Simulation summary

According to r2SCAN+rVV10, a top Pb atom (originally bonded to 7 F) carrying 1 HCOO (the surface has 1 F fewer) on (111) surface of β-PbF2 (lateral cell area of 1.35 nm²) has a QTAIM charge of the Pb atom of 1.57 e, a net Bader charge of all ligands of -0.84 e, an outward displacement of the Pb atom of -0.14 Å, a shortest Pb–surface bond length of 2.38 Å and a number of surface bonds retained by the Pb atom of 5.
According to DFT-r2SCAN, a Pb-for-Al substitution (Pb_Al) in YAG (Y3Al5O12) (site 16a, first coordination shell 6 × O, average site–O distance 1.92 Å) has a lead Bader net charge at a total defect charge of +1 of 2.25 e and a lead Bader net charge at a total defect charge of -1 of 1.33 e.